First-principles data

Compound	Symmetry	Case	Method	Remark	Result
NiMnP	No. 189	Pt(Ni), 11.1% Pt-doped	LDA	-	density of states within about 0.4 eV of the Fermi level 0.673 states/eV per atom; spin polarisation near the Fermi level -45.05 %; net spin moment of the cell 19.96 μB; largest spin moment on one atom 2.445 μB
AlV2C MAX phase	No. 194	Cu(Al), 25% Cu-doped	LDA	-	density of states within about 0.4 eV of the Fermi level 0.556 states/eV per atom
Pd4Sr2As3	No. 119	Au(Pd) (3-fold site), 1-in-20 replacement	PBEsol	-	density of states within about 0.4 eV of the Fermi level 0.407 states/eV per atom
ReMo3S6Te2	No. 25	neutral Te(S) (site 3 of 3), supercell size: 24 atoms	HSE06+D3(BJ)	-	density of states within about 0.4 eV of the Fermi level 0.171 states/eV per atom
NbTaYGe2	No. 22	-	SOGGA	-	density of states within about 0.4 eV of the Fermi level 0.335 states/eV per atom
Hf3Ge2	No. 127	-	rev-vdW-DF2	-	density of states within about 0.4 eV of the Fermi level 0.667 states/eV per atom
SnInSb	No. 156	-	HSEsol	-	density of states within about 0.4 eV of the Fermi level 0.342 states/eV per atom
RhY2Si2	No. 12	neutral Y(Rh), supercell size: 30 atoms	HSE06	-	density of states within about 0.4 eV of the Fermi level 0.465 states/eV per atom
Cu3Au-type Ir3Nb	-	W(Nb), 1-in-8 replacement	vdW-DF-cx	-	density of states within about 0.4 eV of the Fermi level 0.426 states/eV per atom
Al9Cu2Ir	No. 123	-	vdW-DF-C09	-	density of states within about 0.4 eV of the Fermi level 0.331 states/eV per atom
Fe2P-type Pd2Ge	-	Pb(Pd) (11-fold site), 5.56% Pb-doped	r2SCAN	-	density of states within about 0.4 eV of the Fermi level 0.248 states/eV per atom
ReB2-type WB2	P63/mmc	C substituting for B, 1 in 16	PBEsol	-	density of states within about 0.4 eV of the Fermi level 0.159 states/eV per atom
Ti8N3O	No. 12	-	r2SCAN	-	density of states within about 0.4 eV of the Fermi level 0.684 states/eV per atom
Al3PtRu4Ti2	No. 160	-	r2SCAN	-	density of states within about 0.4 eV of the Fermi level 0.345 states/eV per atom
V2Nb4CN5	No. 156	neutral O(i), supercell size: 48 atoms	HSE06	-	density of states within about 0.4 eV of the Fermi level 0.215 states/eV per atom
Y4Ga3Al	Pmm2	neutral Al interstitial, 32-atom cell	HSE06	doubtful: a label or description may not fit the structure that was computed	density of states within about 0.4 eV of the Fermi level 0.552 states/eV per atom
PdAu3In3Sn3	P3m1	neutral Sn vacancy (4-fold site), 30-atom cell	HISS	doubtful	density of states within about 0.4 eV of the Fermi level 0.311 states/eV per atom
Al3NiTa2	No. 166	-	r2SCAN	-	density of states within about 0.4 eV of the Fermi level 0.513 states/eV per atom
infinite-layer CuCaO2	-	Sc(Cu), 1-in-8 replacement	vdW-DF-C09	-	density of states within about 0.4 eV of the Fermi level 0.153 states/eV per atom
V7Ge	No. 200	Sn(Ge), 1-in-4 replacement	r2SCAN	-	density of states within about 0.4 eV of the Fermi level 0.999 states/eV per atom
hexagonal ZrO	-	-	LDA	-	density of states within about 0.4 eV of the Fermi level 0.116 states/eV per atom
L11 CuPt	No. 166	Cd(Pt), 25% Cd-doped	EV93	-	density of states within about 0.4 eV of the Fermi level 0.475 states/eV per atom
W3Ta2C5	No. 187	Nb(Ta), 25% Nb-doped	r2SCAN+SOC	-	density of states within about 0.4 eV of the Fermi level 0.397 states/eV per atom
Sn3TiS6Te2	No. 156	neutral Te(i), supercell size: 36 atoms	HSE06+D3(BJ)	doubtful: the cells may differ in a second way, such as a distortion that only some of them made, so their differences needn't come from the stated change	density of states within about 0.4 eV of the Fermi level 0.280 states/eV per atom
2H-NbSe2	-	-	HSE06	-	density of states within about 0.4 eV of the Fermi level 0.620 states/eV per atom
ordered Hf1.5Zr0.5C	No. 166	Sc(Hf), 1-in-12 replacement	BEEF-vdW	-	density of states within about 0.4 eV of the Fermi level 0.538 states/eV per atom
Pd9TiMg2	No. 123	-	HSE06	-	density of states within about 0.4 eV of the Fermi level 0.605 states/eV per atom
InAu4Sb	No. 13	-	r2SCAN	-	density of states within about 0.4 eV of the Fermi level 0.347 states/eV per atom
Ti5MoSi4	P4/m	-	PBEsol	-	density of states within about 0.4 eV of the Fermi level 0.549 states/eV per atom
OsCeSi3	No. 107	-	PBEsol	-	density of states within about 0.4 eV of the Fermi level 1.579 states/eV per atom
Ba2Al7Ge	P-4m2	neutral Ge vacancy, 40-atom cell	HSE06	-	density of states within about 0.4 eV of the Fermi level 0.247 states/eV per atom
ordered Zr0.75Ti0.25N	No. 65	neutral Vac(Zr) (site 1 of 2), supercell size: 32 atoms	OFR2	-	density of states within about 0.4 eV of the Fermi level 0.336 states/eV per atom